DFT results

[r2SCAN+rVV10] benzotriazole adsorbed on bare monoclinic HfO2(-111), coverage 0.76 per nm², intact (remark: at best metastable, as a reacted form is lower in r2SCAN+rVV10): surface deformation energy = 0.51 eV, ΔE_def of the adsorbate = 0.09 eV, adsorbate-surface interaction energy relative to the deformed fragments = -2.42 eV, nonlocal correlation contribution to the adsorption energy (dispersion) = -0.55 eV
[r2SCAN+rVV10] HCOOH/Si0.5Ge0.5(100) with OH bonded to the dimer Si and H bonded to the dimer Ge, alternating from side to side along the row, coverage 0.82 per nm², intact (remark: one random arrangement of the alloy): surface deformation energy = 0.08 eV, ΔE_def of the adsorbate = 0.06 eV, adsorbate-surface interaction energy relative to the deformed fragments = -0.96 eV, nonlocal correlation contribution to the adsorption energy (dispersion) = -0.16 eV, zero-point energy change upon adsorption (ΔZPE) = 0.05 eV, harmonic wavenumber of the highest-frequency adsorbate mode = 3073 cm^-1
[r2SCAN+rVV10] MoF6 adsorbed on bare wurtzite ZnO(10-10), coverage 0.75 per nm², intact (remark: at best metastable, as a reacted form is lower in r2SCAN+rVV10; a bond of the surface opens): surface deformation energy = 2.87 eV, ΔE_def of the adsorbate = 3.86 eV, adsorbate-surface interaction energy relative to the deformed fragments = -9.07 eV, nonlocal correlation contribution to the adsorption energy (dispersion) = -0.42 eV
[r2SCAN+rVV10] WOCl4 on clean Rh(111), coverage 1.01 per nm², intact (remark: partly dissociated, with a bond stretched by over 18%; at best metastable, as a reacted form is lower in r2SCAN+rVV10): surface deformation energy = 0.33 eV, ΔE_def of the adsorbate = 3.70 eV, adsorbate-surface interaction energy relative to the deformed fragments = -7.81 eV, nonlocal correlation contribution to the adsorption energy (dispersion) = -0.90 eV, zero-point energy change upon adsorption (ΔZPE) = 0.00 eV, harmonic wavenumber of the highest-frequency adsorbate mode = 861 cm^-1
[r2SCAN+rVV10] NH2 adsorbed on α-cristobalite SiO2(101) with 4.9 Si-H per nm², coverage 0.61 per nm², intact (remark: at best metastable, as a reacted form is lower in r2SCAN+rVV10): surface deformation energy = 0.00 eV, ΔE_def of the adsorbate = 0.00 eV, adsorbate-surface interaction energy relative to the deformed fragments = -0.14 eV, nonlocal correlation contribution to the adsorption energy (dispersion) = -0.07 eV, zero-point energy change upon adsorption (ΔZPE) = 0.04 eV, harmonic wavenumber of the highest-frequency adsorbate mode = 3451 cm^-1
[r2SCAN+rVV10] RuCp2 adsorbed on fluorinated bixbyite Y2O3(111), with 9.3 F per nm², coverage 0.52 per nm², intact (remark: one of several forms of this termination): surface deformation energy = 0.09 eV, ΔE_def of the adsorbate = 0.01 eV, adsorbate-surface interaction energy relative to the deformed fragments = -0.74 eV, nonlocal correlation contribution to the adsorption energy (dispersion) = -0.35 eV
[r2SCAN+rVV10] adsorbed triethylgallium on an adsorbate-free Ta(110) surface, coverage 0.81 per nm², intact (remark: at best metastable, as a reacted form is lower in r2SCAN+rVV10): surface deformation energy = 0.49 eV, ΔE_def of the adsorbate = 2.09 eV, adsorbate-surface interaction energy relative to the deformed fragments = -5.18 eV, nonlocal correlation contribution to the adsorption energy (dispersion) = -0.73 eV
[r2SCAN+rVV10] ZrCl4 adsorbed on Ge(100)-(2×1), with one SH and one H on each dimer, and every SH on the same side of the row, coverage 0.78 per nm², intact: surface deformation energy = 0.20 eV, ΔE_def of the adsorbate = 0.44 eV, adsorbate-surface interaction energy relative to the deformed fragments = -1.59 eV, nonlocal correlation contribution to the adsorption energy (dispersion) = -0.43 eV, zero-point energy change upon adsorption (ΔZPE) = 0.02 eV, harmonic wavenumber of the highest-frequency adsorbate mode = 384 cm^-1
[r2SCAN+rVV10] atomic N adsorbed on hydroxylated α-Al2O3(1-102), with 4.1 terminal OH and 4.1 bridging OH per nm², coverage 0.82 per nm² (remark: at best metastable, as a reacted form is lower in r2SCAN+rVV10; a bond of the surface opens): surface deformation energy = 1.77 eV, adsorbate-surface interaction energy relative to the deformed fragments = -2.91 eV, nonlocal correlation contribution to the adsorption energy (dispersion) = -0.11 eV, zero-point energy change upon adsorption (ΔZPE) = 0.10 eV, harmonic wavenumber of the highest-frequency adsorbate mode = 1024 cm^-1
[r2SCAN+rVV10] Cl2-adsorbed slab of hydroxylated β-Ga2O3(010) with 5.8 terminal OH and 5.8 bridging OH per nm², coverage 0.73 per nm², intact: surface deformation energy = 0.56 eV, ΔE_def of the adsorbate = 0.25 eV, adsorbate-surface interaction energy relative to the deformed fragments = -1.36 eV, nonlocal correlation contribution to the adsorption energy (dispersion) = -0.26 eV, zero-point energy change upon adsorption (ΔZPE) = 0.03 eV, harmonic wavenumber of the highest-frequency adsorbate mode = 339 cm^-1
[r2SCAN+rVV10] CO adsorbed on AlN(10-10), with one F on each top Al and one H on each top N, coverage 1.08 per nm², intact: surface deformation energy = 0.01 eV, ΔE_def of the adsorbate = 0.00 eV, adsorbate-surface interaction energy relative to the deformed fragments = -0.27 eV, nonlocal correlation contribution to the adsorption energy (dispersion) = -0.10 eV, zero-point energy change upon adsorption (ΔZPE) = 0.03 eV, harmonic wavenumber of the highest-frequency adsorbate mode = 2218 cm^-1
[r2SCAN+rVV10] B2H6 adsorbed on bare GaN(10-10), coverage 1.01 per nm², intact (remark: at best metastable, as a reacted form is lower in r2SCAN+rVV10): surface deformation energy = 0.05 eV, ΔE_def of the adsorbate = 0.04 eV, adsorbate-surface interaction energy relative to the deformed fragments = -0.80 eV, nonlocal correlation contribution to the adsorption energy (dispersion) = -0.24 eV
[r2SCAN+rVV10] iPrOH adsorbed on a free monolayer of WS2, coverage 0.72 per nm², intact: surface deformation energy = 0.00 eV, ΔE_def of the adsorbate = 0.00 eV, adsorbate-surface interaction energy relative to the deformed fragments = -0.33 eV, nonlocal correlation contribution to the adsorption energy (dispersion) = -0.23 eV
[r2SCAN+rVV10] GaEt3 adsorbed on chlorinated rutile TiO2(110), with 2.6 terminal Cl and 2.6 bridging Cl per nm², coverage 0.87 per nm², intact (remark: at best metastable, as a reacted form is lower in r2SCAN+rVV10): surface deformation energy = 0.36 eV, ΔE_def of the adsorbate = 0.44 eV, adsorbate-surface interaction energy relative to the deformed fragments = -2.07 eV, nonlocal correlation contribution to the adsorption energy (dispersion) = -0.68 eV
[r2SCAN+rVV10] GaMe3 adsorbed on hydroxylated monoclinic ZrO2(001), with 7.5 bridging OH per nm², coverage 0.93 per nm², intact: surface deformation energy = 0.24 eV, ΔE_def of the adsorbate = 0.36 eV, adsorbate-surface interaction energy relative to the deformed fragments = -1.74 eV, nonlocal correlation contribution to the adsorption energy (dispersion) = -0.42 eV
[r2SCAN+rVV10] MoO2Cl2 adsorbed on monolayer MoSe2 (freestanding), coverage 0.66 per nm², intact: surface deformation energy = 0.00 eV, ΔE_def of the adsorbate = 0.01 eV, adsorbate-surface interaction energy relative to the deformed fragments = -0.44 eV, nonlocal correlation contribution to the adsorption energy (dispersion) = -0.31 eV, zero-point energy change upon adsorption (ΔZPE) = 0.01 eV, harmonic wavenumber of the highest-frequency adsorbate mode = 1029 cm^-1
[r2SCAN+rVV10] adsorbed B2H6 on θ-phase TaN(0001) with every next-layer N site taken by NH, coverage 1.12 per nm², intact (remark: an idealized termination): surface deformation energy = 0.03 eV, ΔE_def of the adsorbate = 0.00 eV, adsorbate-surface interaction energy relative to the deformed fragments = -0.34 eV, nonlocal correlation contribution to the adsorption energy (dispersion) = -0.21 eV
[r2SCAN+rVV10] SiH2(NHtBu)2 adsorbed on fluorinated bixbyite In2O3(111), with 3.4 bridging F per nm², coverage 0.56 per nm², intact (remark: at best metastable, as a reacted form is lower in r2SCAN+rVV10): surface deformation energy = 0.68 eV, ΔE_def of the adsorbate = 1.89 eV, adsorbate-surface interaction energy relative to the deformed fragments = -4.70 eV, nonlocal correlation contribution to the adsorption energy (dispersion) = -0.83 eV
[r2SCAN+rVV10] TaCl5 on unpassivated GaAs(110), coverage 0.74 per nm², intact: surface deformation energy = 0.26 eV, ΔE_def of the adsorbate = 0.76 eV, adsorbate-surface interaction energy relative to the deformed fragments = -2.56 eV, nonlocal correlation contribution to the adsorption energy (dispersion) = -0.52 eV, zero-point energy change upon adsorption (ΔZPE) = 0.01 eV, harmonic wavenumber of the highest-frequency adsorbate mode = 384 cm^-1
[r2SCAN+rVV10] AsH3 adsorbed on bare InP(110), coverage 0.68 per nm², intact: surface deformation energy = 0.06 eV, ΔE_def of the adsorbate = 0.07 eV, adsorbate-surface interaction energy relative to the deformed fragments = -0.78 eV, nonlocal correlation contribution to the adsorption energy (dispersion) = -0.17 eV, zero-point energy change upon adsorption (ΔZPE) = 0.05 eV, harmonic wavenumber of the highest-frequency adsorbate mode = 2267 cm^-1
[r2SCAN+rVV10] SF6 on clean Cu(100), coverage 0.99 per nm², intact (remark: at best metastable, as a reacted form is lower in r2SCAN+rVV10): surface deformation energy = 0.00 eV, ΔE_def of the adsorbate = 0.00 eV, adsorbate-surface interaction energy relative to the deformed fragments = -0.27 eV, nonlocal correlation contribution to the adsorption energy (dispersion) = -0.21 eV
[r2SCAN+rVV10] WCl5 adsorbed on W(110)-(2×1)-O with 0.5 ML O in threefold hollows, coverage 0.88 per nm², intact (remark: partly dissociated, with a bond stretched by over 18%; at best metastable, as a reacted form is lower in r2SCAN+rVV10): surface deformation energy = 0.44 eV, ΔE_def of the adsorbate = 2.44 eV, adsorbate-surface interaction energy relative to the deformed fragments = -5.11 eV, nonlocal correlation contribution to the adsorption energy (dispersion) = -0.82 eV, zero-point energy change upon adsorption (ΔZPE) = 0.01 eV, harmonic wavenumber of the highest-frequency adsorbate mode = 404 cm^-1
[r2SCAN+rVV10] SiH2Cl2 on clean Au(111), coverage 0.86 per nm², intact (remark: the real surface's reconstruction is left out): surface deformation energy = 0.00 eV, ΔE_def of the adsorbate = 0.00 eV, adsorbate-surface interaction energy relative to the deformed fragments = -0.52 eV, nonlocal correlation contribution to the adsorption energy (dispersion) = -0.35 eV, zero-point energy change upon adsorption (ΔZPE) = 0.00 eV, harmonic wavenumber of the highest-frequency adsorbate mode = 2272 cm^-1
[r2SCAN+rVV10] InMe3 adsorbed on fluorinated MgO(111), with 13.1 bridging F per nm², coverage 1.09 per nm², intact: surface deformation energy = 0.02 eV, ΔE_def of the adsorbate = 0.01 eV, adsorbate-surface interaction energy relative to the deformed fragments = -0.50 eV, nonlocal correlation contribution to the adsorption energy (dispersion) = -0.31 eV
[r2SCAN+rVV10] W(NtBu)2(NMe2)2 adsorbed on bare In0.5Ga0.5As(110), coverage 0.51 per nm², intact (remark: the alloy is an ordered stand-in): surface deformation energy = 0.18 eV, ΔE_def of the adsorbate = 0.44 eV, adsorbate-surface interaction energy relative to the deformed fragments = -2.10 eV, nonlocal correlation contribution to the adsorption energy (dispersion) = -0.81 eV
[r2SCAN+rVV10] Ta(NtBu)(NEt2)3 adsorbed on hydroxylated rutile SnO2(110), with 4.7 terminal OH and 4.7 bridging OH per nm², coverage 0.58 per nm², intact (remark: the gap nearly closes, so it's sensitive to the cell and method; at best metastable, as a reacted form is lower in r2SCAN+rVV10): surface deformation energy = 0.14 eV, ΔE_def of the adsorbate = 0.19 eV, adsorbate-surface interaction energy relative to the deformed fragments = -1.48 eV, nonlocal correlation contribution to the adsorption energy (dispersion) = -0.91 eV
[r2SCAN+rVV10] Hf(NEtMe)4 adsorbed on bare β-Si3N4(0001), coverage 0.67 per nm², intact (remark: partly dissociated, with a bond stretched by over 18%; the surface is metastable, as it has a lower form): surface deformation energy = 3.24 eV, ΔE_def of the adsorbate = 6.15 eV, adsorbate-surface interaction energy relative to the deformed fragments = -17.48 eV, nonlocal correlation contribution to the adsorption energy (dispersion) = -1.35 eV
[r2SCAN+rVV10] NbCl5/CoSi2(111), clean surface, Si-Co-Si trilayer termination, coverage 0.91 per nm², intact (remark: partly dissociated, with a bond stretched by over 18%; at best metastable, as a reacted form is lower in r2SCAN+rVV10): surface deformation energy = 0.54 eV, ΔE_def of the adsorbate = 5.08 eV, adsorbate-surface interaction energy relative to the deformed fragments = -7.67 eV, nonlocal correlation contribution to the adsorption energy (dispersion) = -0.77 eV, zero-point energy change upon adsorption (ΔZPE) = 0.01 eV, harmonic wavenumber of the highest-frequency adsorbate mode = 416 cm^-1
[r2SCAN+rVV10] clean (100) surface of nickel with adsorbed N,N-dimethyltrimethylsilylamine, coverage 1.04 per nm², intact: surface deformation energy = 0.21 eV, ΔE_def of the adsorbate = 0.24 eV, adsorbate-surface interaction energy relative to the deformed fragments = -1.92 eV, nonlocal correlation contribution to the adsorption energy (dispersion) = -0.67 eV
[r2SCAN+rVV10] ZnEt2 adsorbed on TiN(111), with a full layer of F in the places of the next N, coverage 1.08 per nm², intact (remark: an idealized termination): surface deformation energy = 0.01 eV, ΔE_def of the adsorbate = 0.01 eV, adsorbate-surface interaction energy relative to the deformed fragments = -0.48 eV, nonlocal correlation contribution to the adsorption energy (dispersion) = -0.37 eV